ordered Sn0.25Si0.75C (P-43m, No. 215), neutral Sn-on-Si antisite (Sn_Si), 64-site supercell, all Δμ = 0 relative to the elemental phases by DFT-PBEsol (remark: doubtful: it includes the strain energy of another functional's geometry) -> ΔEf 2.3 eV
zinc-blende GaAs (F-43m), neutral As vacancy, 32-atom cell, As-rich by DFT-PBEsol -> ΔEf 3.3 eV